Crystal  Symmetry  Case  Method  Result
KAgUCl6  P-31c  -  r2SCAN+U  formation energy per atom -1.83 eV/atom
Cu11Ga3  Amm2  -  r2SCAN meta-GGA  reflection dip wavelength λ_dip 410 nm; reflectivity at the dip wavelength 40 %
Y3Mg2RhIr2Zn  Amm2  -  r2SCAN meta-GGA  hyperbolic bandwidth 0.00 eV; absorptive part ε2 of the interband dielectric function averaged from 800 to 2500 nm 38
GdTc2P2  I4/mmm  -  r2SCAN meta-GGA  plasma energy ħω_p 4.63 eV; rms electron group velocity at EF 4.99 ×10⁵ m/s; interconnect figure of merit ρλ 12.0 ×10⁻¹⁶ Ω m²; min. plasma freq. 4.07 eV; ωp,max 5.59 eV; resistivity scaling figure of merit ρλ for the best axis 8.94 ×10⁻¹⁶ Ω m²
C16H13BrN2O3  Cc  -  HSE06 hybrid DFT  computed band-gap energy 3.19 eV
KLiMn(CO3)(PO4)  P21  -  r2SCAN+U  magnetic moment per atom 0.00 μB per atom
YPtAl3  Pnma  -  r2SCAN meta-GGA  real part of the dielectric function at 633 nm 1.6; imaginary dielectric function ε2(633 nm) 20
Cs2LiPuBr6  P-3m1  -  r2SCAN+rVV10  electron density-of-states effective mass 20 m₀; effective DOS Nc (T = 300 K) 2.3e+21 per cm³; ΔE to next CB (same spin) 0.00 eV; mh* (DOS) 23 m₀; hole effective density of states (Nv) at 300 K 2.7e+21 per cm³; E(VB) − E(VB−1) in the spin channel of the valence-band maximum 0.15 eV
ScCl  R-3m  -  r2SCAN+rVV10  unscreened free-carrier plasma energy ħω_p 1.30 eV; minimum unscreened plasma energy over polarizations 0.64 eV; lowest plasmon energy 0.53 eV; width Δ(ħω) of the transparency band above the plasmon 0.32 eV; solar-weighted absorptance of an optically thick sample 70 %; T_vis of a 10 nm film 47 %
Cs2NaIrF6  Fm-3m  193Ir nuclear gamma resonance (NGR) spectrum  r2SCAN meta-GGA  Ir IS vs. Ir metal -3.11 mm/s; iridium quadrupole splitting Δ 0.00 mm/s
Sc2SbTe  P4/mmm  -  r2SCAN+rVV10  Te 5s orbital occupancy per atom 1.7; EF-referenced center of mass of the occupied Te 5s partial DOS -12.89 eV; Te 5p orbital occupancy per atom 4.6; EF-referenced center of mass of the occupied Te 5p partial DOS -4.55 eV
ScAg2Bi  P4/mmm  -  r2SCAN meta-GGA  plasma energy ħω_p 4.07 eV; rms electron group velocity at EF 6.86 ×10⁵ m/s; interconnect figure of merit ρλ 21.6 ×10⁻¹⁶ Ω m²; min. plasma freq. 3.05 eV; ωp,max 4.49 eV; resistivity scaling figure of merit ρλ for the best axis 18.4 ×10⁻¹⁶ Ω m²
K2Ca(SeO3)2  R-3m  -  r2SCAN+SOC  valence-band spin splitting 0.00 meV; valence-band spin-splitting coefficient α 0.00 eV Å; spin splitting of the conduction band 0.00 meV; conduction-band spin-splitting coefficient α 0.00 eV Å
CaAc2InN  P4/mmm  -  r2SCAN+rVV10  real part of the dielectric function at 633 nm 5.2; imaginary dielectric function ε2(633 nm) 16
ScRhZn  Cmcm  -  r2SCAN meta-GGA  real part of the dielectric function at 633 nm -0.69; imaginary dielectric function ε2(633 nm) 15
ZnIn4Ga  I422  -  r2SCAN meta-GGA  bulk modulus 48 GPa